{"formula": "rhombohedral TiVO3", "sg": "R3c, rhombohedral", "case": "(10-10)-plane biaxial strain: -2%", "xc": "PET-OMat-S+D3(BJ) (machine-learned potential)", "volume [Å³/atom]": 10.4}
{"formula": "cubic Ba2ZnSeO6", "sg": "Fm-3m, cubic", "xc": "PBE", "calculated density [g/cm^3]": 6.438, "mean distance to the closest neighbouring atom [Å]": 2.102, "length of lattice vector a [Å]": 8.099, "average Se-site bond length (6 nearest neighbors) [Å]": 1.872}
{"formula": "orthorhombic TlBiI4", "sg": "Cmmm, orthorhombic", "xc": "PET-OMAD-S (machine-learned potential)", "volume [Å³/atom]": 46.2}
{"formula": "cubic perovskite SrCoO3", "sg": "Pm-3m, cubic", "case": "(001)-plane biaxial strain: -1%", "xc": "PBEsol", "calculated density [g/cm^3]": 6.043, "mean distance to the closest neighbouring atom [Å]": 2.033, "minimum first-shell distance around O [Å]": 1.869, "distance from oxygen to the furthest atom in its first coordination sphere [Å]": 1.912, "lattice strain perpendicular to the (001) planes [%]": 1.278, "experiment": "unstrained SrCoO3 (perovskite, Pm-3m): density = 5.605 g/cm³ (from unit-cell volume)"}
{"formula": "tetragonal CSi7", "sg": "P-4m2, tetragonal", "xc": "PET-OMat-S (machine-learned potential)", "volume [Å³/atom]": 17.6}
{"formula": "HfTiSe4", "case": "sheet, +4% uniaxial strain along a shortest lattice vector", "xc": "revPBE", "calculated bandgap energy [eV]": 0.00}
{"formula": "CsNaCl2", "sg": "R-3m", "case": "-1.5% biaxial strain in the (0001) plane", "xc": "PBE", "energy relative to the unstrained structure [meV/atom]": 1.465, "half-trace of the in-plane stress tensor (compression negative) [GPa]": -0.387}
{"formula": "VWCrN3", "sg": "P3m1", "xc": "MACE-MPA-0 (machine-learned potential)", "remark": "without LO-TO splitting", "highest optical phonon frequency at Γ [cm-1]": 472}
{"formula": "trigonal AuGaTe2", "sg": "P3m1, trigonal", "xc": "MACE-MPA-0 (machine-learned potential)", "volume [Å³/atom]": 32.0}
{"formula": "In6AlAs5Sb2", "sg": "Cm", "case": "+0.5% uniaxial strain along [010]", "xc": "PBEsol", "energy relative to the unstrained structure [meV/atom]": 0.153, "longitudinal stress in uniaxial tension (+) or compression (−) [GPa]": 0.345}
{"formula": "Cd2Zn2S3Te", "sg": "Pmmm", "case": "on the lattice of Cd2Sn2S3Te", "xc": "r2SCAN", "mean distance to the closest neighbouring atom [Å]": 2.773, "average Zn-site bond length (6 nearest neighbors) [Å]": 2.898}
{"formula": "orthorhombic WGeSi", "sg": "Cmcm, orthorhombic", "xc": "RPBE", "remark": "doubtful", "DOS within ~0.2 eV of E_F [states/eV per atom]": 0.169}
{"formula": "monoclinic HfO2", "sg": "P2_1/c, monoclinic", "case": "at a pressure of 3 GPa", "xc": "GLLB-SC", "electron effective mass m* [mₑ]": 1.30}
{"formula": "tetragonal Hf3VO8", "sg": "P-4m2, tetragonal", "xc": "r2SCAN", "highest spin magnetic moment among all atomic sites [Bohr magnetons]": 0.933}
{"formula": "In2GaAlN4", "sg": "Cm", "xc": "SevenNet-l3i5 (machine-learned potential)", "volume [Å³/atom]": 13.5}
{"formula": "hexagonal HfSiC2", "sg": "P6_3mc, hexagonal", "case": "(10-10)-plane biaxial strain: +1%", "xc": "PBEsol", "c-axis length [Å]": 10.82, "calculated density [g/cm^3]": 7.285, "mean distance to the closest neighbouring atom [Å]": 1.949, "minimum first-shell distance around Hf [Å]": 2.080, "distance from hafnium to the furthest atom in its first coordination sphere [Å]": 2.238, "lattice strain perpendicular to the (10-10) planes [%]": -0.768}